First-principles data

Q: What does hybrid DFT (HSE06) give for Li4 N4 Ti1 Zr1 in P2?
A: The computed band gap is 2.59 eV.